According to DFT (PBE), cubic CaHfO$_{3}$ (at 12 GPa) has a theoretical minimum vertical band gap of 3.996 eV.
According to HSE06@PBE, ordered GeS$_{0.5}$Se$_{0.25}$Te$_{0.25}$ in Pm (+3% equibiaxial strain in (001)) has a theoretical minimum vertical band gap of 1.275 eV.